PBEsol gives Ge3S2Sn2Te3 [Cm, #8] (-2.4% uniaxial strain along [010]) a strain energy E_s of 3.214 meV/atom and a stress along the uniaxial loading direction (positive for tension) of -1.637 GPa.

optB88-vdW gives cooperite (platinum(II) sulfide) (-1% biaxial strain in the (001) plane) a strain energy E_s of 1.535 meV/atom and a half-trace of the in-plane stress tensor (compression negative) of -1.375 GPa.